Computed values

[DFT-HSE06] Na2SiO3 [Cmc21]: formation energy per atom = -2.43 eV atom⁻¹ [experimental value: formation enthalpy -1563.1 kJ/mol (298 K)]
[DFT-r2SCAN] eta′-Sn₅Cu₆: formation energy per atom = 0.02 eV atom⁻¹ [experimental value: formation enthalpy -77.4 kJ/mol (η', 298 K)]
[DFT-r2SCAN] trigonal CrCaTeO₆ [P3̄1c]: formation energy per atom = -2.05 eV atom⁻¹
[r2SCAN0] rhombohedral AlCoO₃ [R3c]: formation energy per atom = -2.43 eV atom⁻¹